Within r2SCAN+rVV10, Cu on the B site in h-boron nitride (P63/mmc) is found to have a d_NN(Cu–N) at q = +1 of 1.85 angstrom, a distance of the Cu atom from the lattice site, charge +1 of 1.13 angstrom, a d_NN(Cu–N) at q = -1 of 1.84 angstrom, a distance of the Cu atom from the lattice site, charge -1 of 1.21 angstrom, a d_NN(Cu–N) at q = -2 of 1.92 angstrom and a distance of the Cu atom from the lattice site, charge -2 of 1.44 angstrom.
Within r²SCAN, Cu on In's site in wurtzite InN (P63mc) is found to have a d_NN(Cu–N) at q = +2 of 1.80 angstrom, a distance of the Cu atom from the lattice site, charge +2 of 0.75 angstrom, a d_NN(Cu–N) at q = +1 of 1.97 angstrom, a distance of the Cu atom from the lattice site, charge +1 of 0.01 angstrom, a d_NN(Cu–N) at q = 0 of 2.00 angstrom and a distance of the Cu atom from the lattice site, charge 0 of 0.03 angstrom.